DFT results

formula  symmetry  method  resistivity times mean free path along worst axis [×10⁻¹⁶ Ω m²]
Hf2FeGa intermetallic  P4/mmm  r2SCAN  44.4
Y2PdPt intermetallic  P21/m  r2SCAN  23.5
SrMgAu10 intermetallic  Pmmm  r2SCAN  23.3
Ni5Sn3 intermetallic  C2/c  r2SCAN  16.4